Calculated properties

Calculations on L12 FePt3 (space group Pm-3m) with r2SCAN+rVV10 yield a lattice constant a of 3.870 Å. When it is measured, a = 3.87 Å (L1_2). With DFT-HSE06, we obtain for monoclinic WO2 a calculated band gap of 0.00 eV.